## N2 adsorbed on fluorinated monoclinic HfO2(001), with 7.6 bridging F per nm², coverage 0.95 per nm², intact
rev-vdW-DF2//r²SCAN+rVV10 results
remark: not checked against measurements; one of several forms of this termination; the surface is metastable, as it has a lower form
adsorption energy (negative if bound): -0.32 eV